HISS predicts that RhLiCu4 (space group No. 216) has a theoretical energy band gap of 0.00 eV.